Formula  Symmetry  Case  Method  Result
CaN2  I4/mmm  (100) surface, 7.1 Å film  DFT (LDA)  density of states N(E) averaged over approximately EF ± 0.2 eV 0.482 states/eV per atom
Al4 Ni3  C2/m, #12  -  rev-vdW-DF2  density of states N(E) averaged over approximately EF ± 0.2 eV 0.493 states/eV per atom
C1 N2 Ti3  Immm, #71  (001) face, 4.5 Å slab  DFT-PBEsol  density of states N(E) averaged over approximately EF ± 0.2 eV 0.323 states/eV per atom
fluorite-type ScH₂  -  -  WC  density of states N(E) averaged over approximately EF ± 0.2 eV 0.242 states/eV per atom; ⟨vF⟩ 5.495 10⁵ m/s